At the r2SCAN + SOC level, Fe₃InS₂Sn in No. 166 shows an iron orbital moment m_orb for S ∥ c of 0.071 μB, a tin orbital moment m_orb for S ∥ c of 0.002 μB, a sulfur orbital moment m_orb for S ∥ c of -0.001 μB and a μ_orb of In (spins ∥ a) of -0.007 μB.